First-principles data

According to r²SCAN, Zn at the bcc Mo Σ19(116)[11̄0] STGB (Mo-site substitution, solute areal density 1.63 nm⁻²) has a d_min(Zn-Mo) of 2.58 Å, a net Bader charge of the Zn solute atom of -0.46 e and an increase in normal expansion over the pure, solute-free grain boundary of -0.11 Å.